## ferroelectric orthorhombic hafnium oxide, Ti substituting for Hf (Ti<sub>Hf</sub>), N↑ − N↓ equivalent to 1 μB at q = -1 and 2 μB at q = -2
HSE06 hybrid DFT results
transition level above valence band (-1/-2): 5.21 eV
transition level below conduction band (-1/-2): 0.88 eV

## 3C-silicon carbide, Hf substituting for C (Hf<sub>C</sub>)
r2SCAN with HSE06 band edges results
remark: spin-orbit coupling matters here, and is left out; less sure for a partly filled d or f shell; a charge may not be stable
transition level above valence band (+2/+1): 1.65 eV
transition level below conduction band (+2/+1): 0.58 eV
transition level above valence band (+1/0): 1.82 eV
transition level below conduction band (+1/0): 0.41 eV